r2SCAN gives substitutional Sn on the C site (Sn_C) in Si2CN4 (space group Aea2) a unpaired electrons (charge +2) of 0.0, a unpaired electrons (charge +1) of 1, a unpaired electrons (charge 0) of 0.0, a unpaired electrons (charge -1) of 1, a unpaired electrons (charge -2) of 0.0 and a local moment on the Sn atom (charge -1, in its PAW sphere) of 0.23 μB. r²SCAN+rVV10 gives an interstitial Ni atom (Ni_i) in In4AsP3 (space group P-43m) (ordered alloy) (remark: a lower state may be missing) a unpaired electrons (charge +1) of 1, a unpaired electrons (charge 0) of 0.0 and a local moment on the Ni atom (charge +1, in its PAW sphere) of 0.65 μB. r2SCAN gives interstitial Ti in ZrSiO4 (space group I41/amd) (remark: the spin is unsure; a lower state may be missing) a unpaired electrons (charge +4) of 0.0, a unpaired electrons (charge +3) of 1, a unpaired electrons (charge +2) of 2, a unpaired electrons (charge -1) of 1, a unpaired electrons (charge -2) of 2 and a local moment on the Ti atom (charge +3, in its PAW sphere) of 0.73 μB. r2SCAN gives an interstitial Fe atom (Fe_i) in ferroelectric orthorhombic ZrO2 (remark: a lower state may be missing) a unpaired electrons (charge +5) of 3, a unpaired electrons (charge +4) of 2, a unpaired electrons (charge +3) of 1, a unpaired electrons (charge +1) of 3, a unpaired electrons (charge -1) of 1 and a unpaired electrons (charge -2) of 0.0.